DFT results

bare TiN(100), reaction IMe → C5H7N2* + H* (by C-H scission, on the surface's metal atoms; IMe = 1,3-dimethylimidazol-2-ylidene), 1.16 nm² cell; RPBE//r²SCAN+rVV10 (remark: r2SCAN+rVV10 missed its lab check on barriers); activation barrier (from the adsorbed state): 1.61 eV; transition-state energy (relative to the separated reactants): 1.39 eV
bare tungsten(110), reaction Hf(NMe2)4 → Hf(NMe2)3* + NMe2* (Hf(NMe2)4 = tetrakis(dimethylamido)hafnium) at a full inhibitor layer of ethanol (bound by EtOH → C2H5O* + ½ H2; 6.7 per nm²), 1.48 nm² supercell; optB88-vdW//r²SCAN+rVV10 (remark: not checked against measurements; a product has no bond to the surface, and might desorb; the inhibitors move aside, over an unknown barrier); reaction energy (from the separated reactants to the adsorbed products): 1.99 eV
gaseous Si(NH2)3, name: triamidosilicon; binary-encounter-Bethe (BEB) theory on Hartree-Fock orbitals with an ωB97M-V threshold (remark: not checked against measurements); electron-impact ionization rate coefficient (Maxwellian electrons, kT = 2 eV): 7.7e-16 m³/s; electron-impact ionization rate coefficient (Maxwellian electrons, kT = 3 eV): 3.9e-15 m³/s; electron-impact ionization rate coefficient (Maxwellian electrons, kT = 5 eV): 1.9e-14 m³/s; electron-impact ionization rate coefficient (Maxwellian electrons, kT = 10 eV): 8.2e-14 m³/s
HfO2 in the monoclinic P21/c phase, polar-phase (011) in-plane lattice, ε_∥ = +3%, this phase in its lowest-energy epitaxial orientation; HSE06 on r²SCAN+rVV10 geometries (remark: not checked against measurements); theoretical band gap: 5.79 eV